Simulation summary

Q: What does MACE-MPA-0 (machine-learned potential) give for O$_6$RuSnSr$_2$ (space group P4/mmm)?
A: The bulk modulus is 152 GPa.

Q: What does PBEsol give for ordered Ge$_{0.2}$Si$_{0.8}$ (space group C2/m)?
A: The bulk modulus is 89 GPa.

Task: estimate the MACE-MPA-0+D3(BJ) (machine-learned potential) result for Al$_2$CdTe$_4$ (space group Fd$\bar{3}$m).
Answer: bulk modulus 53 GPa

Q: What does PBEsol give for wurtzite mercury sulfide?
A: The bulk modulus is 60 GPa.
When HgS (phase not stated) is measured, the bulk modulus is 68.6 GPa.